First-principles data

fluorinated bixbyite Y2O3(111), with 9.3 F per nm², recoil ejection of O from the surface, kick along the outward normal to the O atom, which has 3 O-Y bonds to the surface and lies 0.35 Å below the highest atom, 1.94 nm² cell at 0 K, one trajectory after a recoil of 10.97 eV by r2SCAN molecular dynamics → magnetisation integrated within the O's atomic spheres at t = 50.41 fs 1.08 Bohr magnetons, magnetisation integrated within the O's atomic spheres at t = 62.06 fs 1.13 Bohr magnetons
clean Al(111) + 7.3 O/nm², recoil ejection of O from the surface, one trajectory with 10.56 eV imparted along the outward normal to the topmost atom, O, held to the surface by 3 O-Al bonds, 0.83 nm² surface cell at 0 K by r2SCAN molecular dynamics → magnetisation integrated within the O's atomic spheres at t = 57.34 fs 1.26 Bohr magnetons, magnetisation integrated within the O's atomic spheres at t = 72.28 fs 1.29 Bohr magnetons, magnetisation integrated within the O's atomic spheres at t = 88.89 fs 1.31 Bohr magnetons
bare amorphous Al2O3, recoil ejection of O from the surface, kick along the outward normal to the O atom, which has 2 O-Al bonds to the surface and is outermost, 1.11 nm² cell at 0 K, one trajectory after a recoil of 11.21 eV by r2SCAN molecular dynamics (remark: a learned potential made the glass) → magnetisation integrated within the O's atomic spheres at t = 4.73 fs 0.00 Bohr magnetons, magnetisation integrated within the O's atomic spheres at t = 10.04 fs 0.00 Bohr magnetons, magnetisation integrated within the O's atomic spheres at t = 15.4 fs 0.41 Bohr magnetons, magnetisation integrated within the O's atomic spheres at t = 23.35 fs 1.14 Bohr magnetons, magnetisation integrated within the O's atomic spheres at t = 32.5 fs 1.24 Bohr magnetons, magnetisation integrated within the O's atomic spheres at t = 44.69 fs 1.32 Bohr magnetons